Computed values

Task: estimate the PBE result for Hf2ZrNb2N5 in I4mm (+0.8% biaxial strain in the (100) plane).
Answer: average DOS within approximately ±0.2 eV of the Fermi level 0.358 states/eV per atom and mean biaxial stress (tension positive) 4.066 GPa

Q: What does GFN1-xTB (tight binding) give for Ge in I4/mmm?
A: The G_H is 27.23 GPa, the Young's modulus E in the Hill approximation is 71.81 GPa, the c11 is 95.83 GPa, the c12 is 50.46 GPa, the c13 is 46.50 GPa and the c33 is 117.6 GPa.
In experiments on Ge (Fd-3m), the shear modulus is 54.5 GPa (isotropic aggregate from single-crystal data) and the Young's modulus is 132 GPa.

Q: What does PBEsol give for CsTlF2 (cesium thallium fluoride) in P4/mmm, No. 123 (in the unit cell of CsKF2)?
A: The nearest-neighbor distance averaged over all atoms is 2.847 angstrom and the average nearest-neighbor distance at the 6-coordinate Tl site is 2.854 angstrom.

Task: estimate the SevenNet-l3i5 (machine-learned potential) result for Th3Pb2 intermetallic in P4/mbm, No. 127 (remark: without LO-TO splitting).
Answer: highest phonon wavenumber at q = 0 (without LO–TO splitting) 122 cm^-1

Task: estimate the PW91 result for CoPdCu intermetallic in P-3m1, No. 164 ((0001) in-plane biaxial strain of +1.5%).
Answer: average DOS within approximately ±0.2 eV of the Fermi level 0.953 states/eV per atom, spin polarization P close to the Fermi level -64.84 % and maximum atom-resolved spin moment 1.800 μB

Task: estimate the PET-OMat-S (machine-learned potential) result for CoPdSi2 (cobalt palladium silicide) in P4mm, No. 99.
Answer: bulk modulus K 172 GPa

Q: What does vdW-DF-cx give for Co2NiCu intermetallic in Imm2, No. 44?
A: The magnetic moment is 0.94 μ_B/atom.

Task: estimate the PBE result for Ga7AlAs8 (gallium aluminum arsenide) in Cm, No. 8 ((100) in-plane biaxial strain of -1%).
Answer: length of lattice vector a 14.16 angstrom, b lattice parameter 8.070 angstrom, c 6.988 angstrom, mass per unit volume 4.908 g/cc, nearest-neighbor distance averaged over all atoms 2.477 angstrom and minimum first-shell distance around Ga 2.479 angstrom

Task: estimate the PBEsol result for mu-Nb6Co7 in R-3m, No. 166 ((0001) in-plane biaxial strain of +2%).
Answer: average DOS within approximately ±0.4 eV of the Fermi level 1.240 states/eV per atom, spin polarization P close to the Fermi level -5.76 %, maximum atom-resolved spin moment 1.003 μB, total energy per atom referenced to zero strain 12.57 meV atom⁻¹ and mean biaxial stress (tension positive) 7.849 GPa

Q: What does PET-OMat-S (machine-learned potential) give for In3AlO6 in Cm (at 4 GPa)?
A: The V/N is 12.8 Å3/atom.

Q: What does PET-MAD-S 1.6 (machine-learned potential) give for TaZn2 intermetallic in Fd-3m, No. 227 (remark: without LO-TO splitting)?
A: The highest phonon wavenumber at q = 0 (without LO–TO splitting) is 332 cm^-1.

Q: What does RPBE give for YPt5 intermetallic in P6/mmm, No. 191?
A: The average DOS within approximately ±0.2 eV of the Fermi level is 0.719 states/eV per atom.

Task: estimate the PBEsol result for BaSrHfSnO6 in F-43m (-0.75% uniaxial strain along [110]).
Answer: calculated smallest direct gap 4.081 eV

Task: estimate the PET-OMat-S (machine-learned potential) result for Hf3CrC2N2 in P4mm, No. 99 ((001) in-plane biaxial strain of +1%).
Answer: total energy per atom referenced to zero strain 3.678 meV atom⁻¹ and mean biaxial stress (tension positive) 4.941 GPa

Task: estimate the PBEsol result for Sr2TiSnO6 in I4/m (+0.75% uniaxial strain along [001]).
Answer: V/N 12.6 Å3/atom

Task: estimate the PBEsol result for Pb3Se2Te in P-6m2, No. 187.
Answer: mass per unit volume 6.755 g/cc, nearest-neighbor distance averaged over all atoms 3.025 angstrom, length of lattice vector a 5.272 angstrom, c 18.53 angstrom and average nearest-neighbor distance at the 4-coordinate Pb site 3.047 angstrom

Q: What does WC give for cubic perovskite LaAlO3 (remark: doubtful: it includes the strain energy of another functional's geometry)?
A: The formation energy is -3.40 eV atom⁻¹.
As measured, La2Al2O6 (R-3c) has a formation enthalpy of -3588 kJ/mol (298 K).

Task: estimate the PET-OMat-S (machine-learned potential) result for SnSi3Ge4 in Pmm2, No. 25 ((001) in-plane biaxial strain of -3%).
Answer: total energy per atom referenced to zero strain 15.95 meV atom⁻¹ and mean biaxial stress (tension positive) -3.745 GPa

Q: What does HSE06@PBE give for Pb2ZnF6 (lead zinc fluoride) in I4/mmm, No. 139 (at 7.5 gigapascals)?
A: The calculated E_g is 6.18 eV.

Task: estimate the SevenNet-0+D3(BJ) (machine-learned potential) result for Hf2ZrSnS8 (hafnium zirconium tin sulfide) in I-42m, No. 121 (remark: without LO-TO splitting).
Answer: highest phonon wavenumber at q = 0 (without LO–TO splitting) 349 cm^-1

Task: estimate the PBEsol result for Sr2AlFeO6 in P4/mmm.
Answer: formation energy -2.45 eV atom⁻¹

Task: estimate the PBEsol result for BiAgO2 in P63/mmc.
Answer: V/N 18.5 Å3/atom

Q: What does PET-OMat-S (machine-learned potential) give for Ni2HgSn in P-6m2?
A: The bulk modulus K is 107 GPa.

Q: What does LDA+SOC give for rock-salt GeSe in Fm-3m?
A: The formation energy is -0.25 eV atom⁻¹.
When GeSe (Pnma) is measured, the formation enthalpy is -50.3 kJ/mol, or -0.261 eV/atom (298.15 K, fluorine combustion calorimetry).